When Pb substituting for Ge (site 2 of 2) in SnGeTe2 [Pm] (1 in 8) is calculated with r2SCAN-L, the computed widest gap near the Fermi level is 0.488 eV and the computed gap between filled and empty levels is 0.488 eV.

We ran r2SCAN+rVV10 on a Sb_Se center (site 5 of 6) in a sheet of ordered PtS0.5Se1.5 (x_Sb = 16.7%) and found that its computed widest gap near the Fermi level is 1.012 eV and its computed gap between filled and empty levels is 0.000 eV.

We ran PBEsol on Sc2ZnAl2(100) [P4/mbm] (thickness t = 6.5 Å) and found that its density of states within about 0.2 eV of the Fermi level is 0.963 states/eV per atom.

We ran PBEsol+DMFT on N substituting for O (site 4 of 4) in LaTiP2O8 [C2] (1 in 32) and found that its largest lasting moment of a d shell in the paramagnet is 0.986 μB and its largest instantaneous moment of a d shell is 1.337 μB.

We ran vdW-DF-cx on Ti3Co2Al3(10-10) [P-62m] (thickness t = 17.4 Å) and found that its work function is 4.12 eV.

When a Sb_Te center (site 6 of 6) in HfMo3Se2Te6 [P3m1] (1 of 24 replaced) is calculated with HSE03, the density of states within about 0.4 eV of the Fermi level is 0.180 states/eV per atom.

When a neutral O_i center in Mg2RhIn3 [Pmma] (24 atoms per supercell) is calculated with r2SCAN, the density of states within about 0.4 eV of the Fermi level is 0.346 states/eV per atom.

When a neutral Vac_N center (site 2 of 5) in ordered Ga0.25Al0.75N [P-1] (pure-element reservoirs, 32-atom supercell) is calculated with r2SCAN, the formation energy is 6.20 eV.